DFT results

* GaCu2Y2 [Cmmm, No. 65]: SevenNet-0 (machine-learned potential) mean atomic volume 20.1 A^3/atom